Calculated properties

According to DFT (r2SCAN), GaSrSbO in R3m has a net spin moment of 0.0 μB per atom.
According to DFT (r2SCAN), TaSi in P213 has a net spin moment of 0.0 μB per atom.